Calculations on a Ga atom (bonded to 4 O at 1.81 to 1.94 Å) in a-InGaZnO4 (cooling rate 270 K/ps) (non-defective cell, melt-quench realization 3) with LAK on r²SCAN geometries (remark: such values missed their lab check; a learned potential made the glass) yield a quadrupole coupling C_Q of ⁷¹Ga of 22.6 MHz.